## Ba3O9Pt2Sr (No. 164)
DFT-HSE06 results
computed band gap: 0.53 eV

## SrRuAsO6 (No. 162), disordered solid solution
DFT-HSE06 results
computed band gap: 2.43 eV

## inverse spinel CoFe2O4 (No. 74)
DFT-PBEsol results
computed band gap: 0.00 eV

## Na2Ti6O13 (C2/m), on the r2SCAN structure
evGW0 results
computed band gap: 5.17 eV
lab value: band gap = 3.5 eV (powder)